{"formula": "Pd₄Ag₂Hg₄Cd₃S₄", "sg": "P-4m2", "xc": "r2SCAN+rVV10", "net magnetic moment [μB/atom]": 0.00}
{"formula": "Ta", "sg": "P6/mmm", "xc": "DFT-r2SCAN", "net magnetic moment [μB/atom]": 0.00}
{"formula": "Co₆Be₇Al₃", "sg": "P4/mmm", "xc": "DFT-r2SCAN", "net magnetic moment [μB/atom]": 0.00}
{"formula": "PbTiO₃", "sg": "P2/c", "xc": "DFT-r2SCAN", "net magnetic moment [μB/atom]": 0.00}
{"formula": "CdSb₂", "sg": "I4₁/amd", "xc": "r2SCAN+rVV10", "net magnetic moment [μB/atom]": 0.00}
{"formula": "Zn₃InBi₃", "sg": "C222", "xc": "r2SCAN+rVV10", "net magnetic moment [μB/atom]": 0.00}
{"formula": "WNi₃", "sg": "Cm", "xc": "DFT-r2SCAN", "net magnetic moment [μB/atom]": 0.00}
{"formula": "TbInSb2", "sg": "P21/m", "xc": "r2SCAN+rVV10", "remark": "4f moments left out", "net magnetic moment [μB/atom]": 0.00}
{"formula": "Ti₃Tc₂O₁₀", "sg": "I4₁md", "xc": "r2SCAN+U", "net magnetic moment [μB/atom]": 0.00}
{"formula": "LiYVO4", "sg": "Pnma", "xc": "r2SCAN+U", "net magnetic moment [μB/atom]": 0.00}
{"formula": "LaCr₂As₂", "sg": "I4/mmm", "xc": "r2SCAN+rVV10", "net magnetic moment [μB/atom]": 0.00}
{"formula": "HgZnS2", "sg": "Pna21", "xc": "r2SCAN+rVV10", "net magnetic moment [μB/atom]": 0.00}